compound & space group & theory & remark & mixing energy relative to MnSb and MnAs in the P63/mmc structure [meV atom⁻¹] \\
\hline
Mn₄Sb₃As & P6̄m2 & GGA-PBEsol & doubtful: it includes the strain energy of another functional's geometry & 35.90 \\